{"formula": "monoclinic Mg2GeSiN4", "sg": "#7", "case": "point defect S_N (site 1 of 4), on 1 of 16 sublattice sites", "xc": "LDA", "lattice parameter a [Å]": 5.132, "unit-cell parameter b [Å]": 5.453, "c [Å]": 8.314, "⟨dNN⟩ (dopant site, 4-fold coordination) [Å]": 2.335, "atomic volume change ΔΩ/Ω0 [%]": 4.459}
{"formula": "low cristobalite (silica)", "case": "(001)-oriented surface, d_slab = 8.8 Å", "experiment": "SiO2 (phase not stated): electron affinity 0.9 eV", "xc": "HSE06@PBE", "CBM depth below vacuum [eV]": 3.92}
{"formula": "(11-20)-oriented rhombohedral ordered SnS0.4Se0.6 surface", "sg": "#166", "case": "d_slab = 6.3 Å", "xc": "PBE", "mean distance to the closest neighbouring atom [Å]": 2.696, "separation of the film's two opposite outermost atomic planes [Å]": 4.932, "minimum atomic pair distance r_min [Å]": 2.582}
{"formula": "orthorhombic ordered Mg0.25Zn0.75F2", "sg": "#71", "case": "neutral point defect V_Zn (site 1 of 2), 36-site supercell, all Δμ = 0 relative to the elemental phases", "xc": "r²SCAN+D4", "remark": "doubtful: it includes the strain energy of another functional's geometry", "energy of formation [eV]": 9.05}
{"formula": "monoclinic BiAsSb6Se12", "sg": "#6", "xc": "PBE+D3(BJ)", "average distance between Bi and its 6 nearest neighbours [Å]": 2.934, "average distance between As and its 6 nearest neighbours [Å]": 2.785}
{"formula": "(100)-oriented monoclinic Pt3Ni4 surface", "sg": "#12", "case": "d_slab = 10.7 Å", "xc": "PBE", "surface energy per unit area [J/m²]": 2.02}
{"formula": "trigonal ordered GaTe0.5Se0.5", "sg": "#164", "case": "2D sheet, layer count 1", "xc": "optB86b-vdW", "directionally averaged hole effective mass (harmonic mean) [m_e]": 0.190}
{"formula": "Ge2Si", "sg": "C2/c", "xc": "r2SCAN", "lattice parameter a [Å]": 6.844, "unit-cell parameter b [Å]": 11.86, "c [Å]": 6.842, "calculated density [g cm⁻³]": 4.399, "mean distance to the closest neighbouring atom [Å]": 2.391, "β angle of the conventional unit cell [°]": 109.4}
{"formula": "Sn2SiGeO8", "sg": "P1", "xc": "PBE", "heat of formation [eV per atom]": -1.72}
{"formula": "monoclinic ordered Ta0.5Nb0.5N", "sg": "#8", "xc": "PBEsol", "mean density of states in a window of roughly ±0.4 eV centred on EF [states/eV per atom]": 0.131}
{"formula": "monoclinic CsAg2Cl2Br", "sg": "#11", "xc": "PBEsol", "polycrystalline shear modulus in the Voigt-Reuss-Hill approximation [GPa]": 4.61, "VRH-averaged elastic modulus E [GPa]": 11.87, "maximum phonon frequency at Γ (simulation cell) [1/cm]": 225.9, "Voigt-Reuss-Hill Poisson ratio ν_VRH": 0.287, "longitudinal acoustic velocity (polycrystalline average) [km s⁻¹]": 1.825, "transverse sound velocity vt of the polycrystalline aggregate [km s⁻¹]": 0.997}
{"formula": "TaAs2", "sg": "C2/m", "case": "Ge substituting for As (6-fold site), 4.17% Ge", "xc": "PBEsol", "lattice parameter a [Å]": 9.330, "unit-cell parameter b [Å]": 3.366, "c [Å]": 7.768, "⟨dNN⟩ (dopant site, 6-fold coordination) [Å]": 2.673, "atomic volume change ΔΩ/Ω0 [%]": -0.043}
{"formula": "MgZnGeO4", "sg": "Imma", "xc": "PBE", "average electronic part of the relative permittivity": 4.009, "polarization-averaged long-wavelength refractive index": 2.002}
{"formula": "rhombohedral Al8P6SbAs", "sg": "#160", "xc": "PET-OMAD-S (machine-learned potential)", "cell volume per atom [Å^3/atom]": 21.7}
{"formula": "trigonal tellurium", "sg": "#154", "case": "point defect Se_Te, on 1 of 27 sublattice sites", "xc": "PBEsol", "lattice parameter a [Å]": 4.309, "c [Å]": 5.930, "⟨dNN⟩ (dopant site, 2-fold coordination) [Å]": 2.700, "atomic volume change ΔΩ/Ω0 [%]": -0.897}
{"formula": "(11-20)-oriented trigonal Al2NP surface", "sg": "#156", "case": "d_slab = 3.5 Å", "xc": "PBE", "mean distance to the closest neighbouring atom [Å]": 1.919, "separation of the film's two opposite outermost atomic planes [Å]": 2.778, "minimum atomic pair distance r_min [Å]": 1.787}
{"formula": "ScAlO3", "sg": "R3c", "case": "(11-20) surface, 5.1 Å film", "xc": "PBEsol", "calculated electronic band gap [eV]": 3.67}
{"formula": "rhombohedral CdCl2 (cadmium chloride)", "sg": "#166", "case": "2D sheet, 3-layer slab", "xc": "r²SCAN+D3(BJ)", "mean distance to the closest neighbouring atom [Å]": 2.643, "vertical height h between the lowest and highest atoms [Å]": 14.65, "mean interlayer distance [Å]": 5.876}
{"formula": "ZrMoN2", "sg": "P-6m2", "xc": "LDA", "mean density of states in a window of roughly ±0.2 eV centred on EF [states/eV per atom]": 0.545, "mean Fermi speed [10⁵ m/s]": 2.599}
{"formula": "Ge3N4", "sg": "P31c", "case": "neutral N interstitial, 28-atom cell", "xc": "LDA", "greatest distance moved by any host atom [Å]": 0.349}
{"formula": "trigonal WMoSe2Te2", "sg": "#156", "case": "neutral point defect Mo_Te (next to 3 Mo), supercell of 24 atoms", "xc": "HSE06", "calculated energy gap between occupied and unoccupied states [eV]": 0.594, "total magnetization of the cell [μ_B]": 2, "largest atomic spin magnetic moment [μ_B]": 1.896}
{"formula": "orthorhombic Zr2GeSiO8", "sg": "#35", "case": "neutral point defect V_O (site 2 of 4), 24-site supercell, all Δμ = 0 relative to the elemental phases", "xc": "PBE+rVV10L", "remark": "doubtful: it includes the strain energy of another functional's geometry", "energy of formation [eV]": 3.63}
{"formula": "YAu4In", "sg": "F-43m", "xc": "PBEsol", "mean density of states in a window of roughly ±0.4 eV centred on EF [states/eV per atom]": 0.239}
{"formula": "(100)-oriented orthorhombic LiBiSeTe surface", "sg": "#31", "case": "d_slab = 8.9 Å", "xc": "r2SCAN", "CBM depth below vacuum [eV]": 4.17}
{"formula": "Al2CTe", "case": "(11-20) surface slab, ca. 7 Å thick, in the ordered crystal's own setting", "xc": "HSE06", "ionization potential (IP) [eV]": 5.14}
{"formula": "ScAlN2", "sg": "C2/m", "xc": "optB86b-vdW", "calculated largest eigenvalue gap in the neighborhood of the Fermi level [eV]": 0.761, "calculated energy gap between occupied and unoccupied states [eV]": 0.761}
{"formula": "(11-20)-oriented trigonal Ga2AlAsSb2 surface", "sg": "#156", "case": "d_slab = 8.5 Å", "xc": "PET-OMAD-S (machine-learned potential)", "surface energy per unit area [J/m²]": 0.53}
{"formula": "TeO3", "sg": "R-3c", "case": "(11-20) surface, 12.6 Å film", "xc": "MACE-MPA-0 (machine-learned potential)", "surface energy per unit area [J/m²]": 0.87}
{"formula": "Mg6SiGe2", "sg": "Immm", "xc": "PBEsol", "remark": "doubtful: the gap is so narrow that the bands may be crossed or inverted", "calculated electronic band gap [eV]": 0.10}
{"formula": "monoclinic Sn5ZnO6", "sg": "#6", "case": "2D sheet, 2-layer slab", "xc": "r²SCAN+D3(BJ)", "mean distance to the closest neighbouring atom [Å]": 2.124, "vertical height h between the lowest and highest atoms [Å]": 7.345, "mean interlayer distance [Å]": 4.854}
{"formula": "tetragonal NbAs (niobium arsenide)", "sg": "#109", "experiment": "a = 3.452, c = 11.68 Å (NbAs type), density 7.93 g/cm³ (tetragonal)", "xc": "PBEsol", "lattice parameter a [Å]": 3.441, "c [Å]": 11.57, "calculated density [g cm⁻³]": 8.135, "mean distance to the closest neighbouring atom [Å]": 2.602, "minimum atomic pair distance r_min [Å]": 2.602}
{"formula": "Sc (scandium)", "case": "(111) surface slab, around 8 Å in thickness", "xc": "PBEsol", "work function φ [eV]": 3.56}